{"formula": "trigonal Br2SSc2", "sg": "P3m1, No. 156", "case": "element: S, hole: whole", "xc": "r2SCAN, with a whole hole", "position of the first maximum in the first derivative of the full-core-hole S K-edge XAS spectrum [eV]": 2470.0, "position of the lowest-energy peak in the sulfur K-edge X-ray absorption spectrum calculated with a full 1s core hole [eV]": 2471.58, "absorption cross-section at the first S K-edge peak with a full core hole [Mb]": 0.119, "energy of the strongest S K-edge peak (full core hole) [eV]": 2477.4}